First-principles data

According to hybrid DFT (HSE06), a neutral vacant palladium site (Va_Pd) in Pd2Au2AgCu2 in C2/m, monoclinic (28-atom cell, from the pure elements) (remark: doubtful: it includes the strain energy of another functional's geometry) has a defect formation enthalpy ΔH_f of 1.22 eV.
At the TM level, the (100) surface of Mg5In in Amm2 (6.5 Å film) shows a workfunction of 3.38 eV.
According to WC, MgHgS2(010) in Cm, monoclinic (3.8 Å film) has an E_vac − E_CBM of 3.33 eV.
At the DFT (LDA) level, Se substituting for S (site 1 of 3) in a sheet of In2Ga2S3Te3 (1 in 6) (remark: doubtful: it includes the strain energy of another functional's geometry) shows a substitution energy E_sub of 0.27 eV.
According to DFT (LDA), Cu2HgBr3I in Cm, monoclinic has a theoretical ε(lowest unoccupied) − ε(highest occupied) of 0.180 eV.
According to TPSS, MgGa2GeN4 in I-42m has a theoretical largest energy gap near the Fermi level of 1.907 eV and a theoretical ε(lowest unoccupied) − ε(highest occupied) of 1.907 eV.
According to hybrid DFT (HSE06), CaTi2Ir3(101) in P4/mmm, tetragonal (8.7 Å film) has a workfunction of 3.52 eV.
According to HLE17, SbGaO3 in Cm, monoclinic has a hole conductivity effective mass (directional harmonic mean) of 2.219 mₑ.
According to hybrid DFT (HSE06), HfZr3Mn4Rh4Ge4 in P-43m, cubic has an enthalpy of mixing ΔH_mix from the F-43m end members ZrMnRhGe and HfMnRhGe of -0.301 meV/atom.
At the r2SCAN+D3(BJ)-ATM level, TaW2Mo in P4mm, tetragonal shows an average volume per atom of 16.2 Å^3/atom.
According to rMS-RPBEl, Ga6Al2P2SiSb5 in Amm2, orthorhombic (far pair) (remark: doubtful: it includes the strain energy of another functional's geometry) has a defect–defect interaction energy (negative if attractive) of 0.092 eV.
At the DFT (r2SCAN) level, Hf3ZrSe4H8 in R3m, rhombohedral shows an average volume per atom of 12.1 Å^3/atom.
According to DFT-PBEsol, La3AuGa3Ge2 in P-62m, hexagonal has an average volume per atom of 22.4 Å^3/atom.
At the TASK level, Ca4CuSe5 in Immm, orthorhombic shows a mean density of states in a window of roughly ±0.4 eV centred on E_F of 0.408 states/eV per atom.
At the hybrid DFT (HSE06) level, Mg2Cd2Zn2Se5S in C2, monoclinic shows a theoretical E_gap of 2.43 eV.
According to r2SCAN+SOC, the (010) surface of Y6PdCu5 in Cmmm (21.8 Å film) (remark: doubtful: it includes the strain energy of another functional's geometry) has a surface energy γ of 1.17 J m⁻².
According to hybrid DFT (HSE06), UPt(11-20) in R-3m, rhombohedral (7.1 Å film) (remark: doubtful: it includes the strain energy of another functional's geometry) has a surface energy γ of 1.13 J m⁻².
According to DFT-PBEsol, strontium incorporated on the yttrium sublattice (Sr_Y) in CaYIr4 in F-43m, cubic (1 in 4) has a mean density of states in a window of roughly ±0.4 eV centred on E_F of 0.793 states/eV per atom.
According to DFT (r2SCAN), Pd3Au(100) in I4/mmm, tetragonal (7.9 Å film) has a mean density of states in a window of roughly ±0.2 eV centred on E_F of 1.550 states/eV per atom.
According to DFT-PBEsol, TiCoGe2(100) in P4/nmm, tetragonal (9.2 Å film) has a theoretical E_gap of 0.00 eV.
At the hybrid DFT (HSE06) level, a neutral vacant copper site (Va_Cu) in CuNiIrS4 in Imma, orthorhombic (28-atom cell) shows a mean density of states in a window of roughly ±0.4 eV centred on E_F of 0.338 states/eV per atom.
According to PET-MAD-S 1.6 (machine-learned potential), Mg3La4Ge(110) in P4/mmm, tetragonal (5.6 Å film) has a surface energy γ of 0.86 J m⁻².
According to r2SCAN+D3(BJ), MgZn2N2(11-20) in P-3m1, trigonal (6.6 Å film) has an E_vac − E_CBM of 3.57 eV.
According to hybrid DFT (HSE06), InAlPSb in P2_1/m, monoclinic has a theoretical E_gap of 0.00 eV.